DFT results

Task: estimate the DFT (r2SCAN) result for MgPtSn2 (#156).
Answer: mean atomic volume 24 Å3/atom

Q: What does DFT (r2SCAN) give for Y6Ni2Ag (#71)?
A: The mean atomic volume is 25 Å3/atom.

Task: estimate the DFT (r2SCAN) result for MgNiH3 (#221).
Answer: mean atomic volume 7 Å3/atom

Q: What does DFT (r2SCAN) give for SrPrTc2O5N (#23)?
A: The mean atomic volume is 12 Å3/atom.

Task: estimate the DFT (r2SCAN) result for Mn2AlO5(OH) (#31).
Answer: mean atomic volume 8 Å3/atom

Q: What does DFT (r2SCAN) give for V5O6 (C2/m)?
A: The mean atomic volume is 10 Å3/atom.

Q: What does DFT (r2SCAN) give for ZrSnGe (P21/m)?
A: The mean atomic volume is 24 Å3/atom.

Task: estimate the r²SCAN+rVV10 result for Pd2S (P41212).
Answer: mean atomic volume 16 Å3/atom

Task: estimate the DFT (r2SCAN) result for Hf2V5Ni3 (#166).
Answer: mean atomic volume 14 Å3/atom

Q: What does DFT (r2SCAN) give for Rb3Li2I5 (#62)?
A: The mean atomic volume is 42 Å3/atom.

Q: What does r²SCAN+U give for spinel Cu2GeO4 (#141)?
A: The mean atomic volume is 10 Å3/atom.

Task: estimate the DFT (PBEsol) result for Mo(N3)3 (#221).
Answer: mean atomic volume 26 Å3/atom

Q: What does r²SCAN+U give for ZrTi2O5 (#12)?
A: The mean atomic volume is 12 Å3/atom.

Q: What does r²SCAN+rVV10 give for MnZn2Ga2P4 (#156)?
A: The mean atomic volume is 19 Å3/atom.

Task: estimate the DFT (r2SCAN) result for IrSiO4 (#1).
Answer: mean atomic volume 12 Å3/atom

Task: estimate the DFT (r2SCAN) result for Sc2NbO5 (#4) (spin polarization neglected).
Answer: mean atomic volume 13 Å3/atom

Task: estimate the DFT (r2SCAN) result for HoCu2O4 (#15).
Answer: mean atomic volume 11 Å3/atom

Q: What does DFT (r2SCAN) give for MnCr5N3 (#8)?
A: The mean atomic volume is 10 Å3/atom.

Q: What does r²SCAN+rVV10 give for RhTaMoO7 (#14)?
A: The mean atomic volume is 11 Å3/atom.

Q: What does r²SCAN+U give for Mn2SiO6 (#60)?
A: The mean atomic volume is 9 Å3/atom.

Q: What does DFT (r2SCAN) give for Ti2C (Fd-3m)?
A: The mean atomic volume is 13 Å3/atom.

Task: estimate the DFT (r2SCAN) result for Ni2Au (#191).
Answer: mean atomic volume 13 Å3/atom

Task: estimate the r²SCAN+rVV10 result for Mg3O2(TeO3) (#31).
Answer: mean atomic volume 12 Å3/atom

Q: What does r²SCAN+rVV10 give for Zr5Se8 (#8)?
A: The mean atomic volume is 24 Å3/atom.